Computed values

GaPtSr2 in R3m
functional: r2SCAN+rVV10
N(E_F) with SOC: 0.83 per eV per atom

GaPt4Ni in Cmmm
functional: DFT-r2SCAN
N(E_F) with SOC: 0.64 per eV per atom